First-principles data

Ag4SiO4 (space group P42/n), Sb substituting for Si, 1 in 4 by r²SCAN+rVV10 -> computed gap between filled and empty levels 0.000 eV
alpha2-AlTi₃, substitutional Sc on the Ti site (Sc_Ti), 1-in-18 replacement by HSE -> computed gap between filled and empty levels 0.000 eV
Pb2Se5 (space group P1), neutral Se vacancy (site 4 of 5), 35-atom cell by DFT-LDA -> computed gap between filled and empty levels 0.180 eV
zinc-blende HgTe, substitutional As on the Te site (As_Te), with 3.7% arsenic by DFT-LDA -> computed gap between filled and empty levels 0.000 eV
BiNbO4 (space group P-1), Si substituting for O (site 6 of 8), 1 in 16 by r²SCAN -> computed gap between filled and empty levels 0.974 eV
Ti3InN (space group R-3m), W substituting for Ti, 1 in 21 by AM05 -> computed gap between filled and empty levels 0.000 eV
GeSi₅C₅Sn (space group P2, #3), neutral Si vacancy (V_Si) (site 2 of 3), supercell of 24 atoms by HSE -> computed gap between filled and empty levels 0.000 eV
ZnSb2Te (space group R3m), neutral Zn-on-Te antisite, 28-atom cell by rVV10 -> computed gap between filled and empty levels 0.000 eV